Simulation summary

## (0001)-oriented wurtzite Al₀.₆₇Sc₀.₃₃N between shorted (110)-oriented molybdenum electrodes, 8 cation planes thick, ordered alloy with zigzag chains of the rarer cation, bcc Mo strained to fit the film, abrupt single-domain model, with W in place of the metal of the electrode's first plane at its top interface, polarized toward the top interface, at the interface that the polarization points toward
r2SCAN+rVV10 results
remark: not checked against measurements
areal density of contacts from the film's Al to the electrode's W: 19.3 per nm²
shortest length of contacts from the film's Al to the electrode's W: 2.75 Å
mean length of contacts from the film's Al to the electrode's W: 3.02 Å
areal density of contacts from the film's N to the electrode's W: 1.2 per nm²
shortest length of contacts from the film's N to the electrode's W: 2.79 Å
mean length of contacts from the film's N to the electrode's W: 2.79 Å